Computed values

* Pt2Au [P-3m1]: hybrid DFT (HSE06) (remark: doubtful: it includes the strain energy of another functional's geometry) energy of formation 0.03 eV/atom
* CaNi3Sb2 [C2/m], (100) surface, 7.1 Å film: DFT (PBEsol) work function 4.09 eV
* H2CuFe2As2O10 [P-1], neutral Cu interstitial, 34-atom cell, from the pure elements: DFT (r2SCAN) (remark: not the ground state; doubtful) defect formation energy 0.72 eV
* Cu₂V(101) slab [I4/mmm, #139], 9.8 Å thick film: DFT (r2SCAN) density of states within about 0.2 eV of the Fermi level 0.903 states/eV per atom
* AgSrO₂ [P4/mmm, #123], Au_Ag, substitution level 1/8: DFT (r2SCAN) density of states within about 0.4 eV of the Fermi level 0.128 states/eV per atom
* W₅Nb₁₁ [Pm3̄m, #221]: hybrid DFT (HSE06) density of states within about 0.4 eV of the Fermi level 0.866 states/eV per atom
* Sc₃O(101̄0) slab [R3̄c, #167], 6.4 Å thick film: DFT (LDA) density of states within about 0.2 eV of the Fermi level 1.226 states/eV per atom
* Cd7Se6Te [R3m], Ag substituting for Cd (site 5 of 7), 1 in 21: DFT (r2SCAN) computed gap between filled and empty levels 0.000 eV
* Ti5Co6Cu [Immm], (001) surface, 6.0 Å film: DFT (r2SCAN) work function 4.59 eV
* RuLaMg(101̄0) slab [P6̄2m, #189], 6.3 Å thick film: DFT (PBEsol) work function 2.88 eV
* ordered Sn₀.₃₇₅Ge₀.₂₅Si₀.₃₇₅ [P3m1, #156], neutral Si_Sn (site 2 of 3), simulation box of 32 atoms: DFT (r2SCAN) mean outward shift of the defect site's first shell of neighbours -0.159 Å, largest shift of a host atom 0.187 Å
* FeIn₇Pt₄ [Amm2, #38], middle one of the dopant pairs: PET-OMat-S (machine-learned potential) interaction energy of the pair (negative for attraction) 0.028 eV